When LaNa2SbTe4 [P2/m, #10] is calculated with r²SCAN, the average bond length from Te to its 6 closest atoms is 3.224 angstrom. We ran r²SCAN on CdSn5Te3Se3 [P1, #1] and found that its average bond length from Te to its 6 closest atoms is 3.209 angstrom. We ran HSE06 on SrMg5Te6 [C2/m] and found that its average bond length from Te to its 6 closest atoms is 3.037 angstrom. We ran HSE06 on Pb5STeSe3 [Imm2] and found that its average bond length from Te to its 6 closest atoms is 3.181 angstrom. We ran r²SCAN on Sr2TeSeV4O16 [C2/m] and found that its average bond length from Te to its 6 closest atoms is 2.129 angstrom and its average bond length from Se to its 6 closest atoms is 2.013 angstrom. When BaCa4Te2Se3 [Cm] is calculated with HSE06, the average bond length from Te to its 6 closest atoms is 3.219 angstrom and the average bond length from Se to its 6 closest atoms is 3.087 angstrom. When Pb4Ge2TeSe5 [C2/m] is calculated with GGA-PBEsol, the average bond length from Te to its 6 closest atoms is 3.094 angstrom and the average bond length from Se to its 6 closest atoms is 2.977 angstrom. We ran r²SCAN on Sn5CdTe6 [C2/m, #12] and found that its average bond length from Te to its 6 closest atoms is 3.161 angstrom. We ran HSE06 on Pb4Sn2S2Te3Se [Amm2] and found that its average bond length from Te to its 6 closest atoms is 3.222 angstrom. When ordered SnCdSTe0.25Se0.75 [Fmm2, #42] is calculated with r²SCAN, the average bond length from Te to its 6 closest atoms is 3.013 angstrom. When MgCa4TeS4 [Immm, #71] is calculated with r²SCAN, the average bond length from Te to its 6 closest atoms is 2.983 angstrom. When ordered MgPbTe0.25S0.75Se [P1, #1] is calculated with HSE06, the average bond length from Te to its 6 closest atoms is 3.039 angstrom. When ordered Cd3SnS2Te0.5Se1.5 [Fmm2, #42] is calculated with r²SCAN, the average bond length from Te to its 6 closest atoms is 2.959 angstrom. We ran r²SCAN on ordered Sr4Te1.5Se1.5 [C2/m, #12] and found that its average bond length from Te to its 6 closest atoms is 3.274 angstrom and its average bond length from Se to its 6 closest atoms is 3.202 angstrom. We ran r²SCAN on ordered Y4Te0.5Se0.5S4 [P-1, #2] and found that its average bond length from Te to its 6 closest atoms is 3.018 angstrom. When ordered Y2PTe0.5Se0.5 [C2/m, #12] is calculated with r²SCAN, the average bond length from Te to its 6 closest atoms is 3.099 angstrom and the average bond length from Se to its 6 closest atoms is 3.031 angstrom. When ordered PbSe0.375Te0.25S0.375 [P2/m, #10] is calculated with r²SCAN, the average bond length from Te to its 6 closest atoms is 3.146 angstrom and the average bond length from S to its 6 closest atoms is 3.091 angstrom. We ran r²SCAN on ordered YTe0.125Se0.125S0.75 [Immm, #71] and found that its average bond length from Te to its 6 closest atoms is 3.050 angstrom. We ran GGA-PBEsol on Pb4Cd3Te3Se4 [Cm] and found that its average bond length from Te to its 6 closest atoms is 3.102 angstrom.